F6 Fe1 Y1 (space group C2/m, monoclinic), ultrathin sheet, layer count 2 by rVV10 → electron affinity 7.1 eV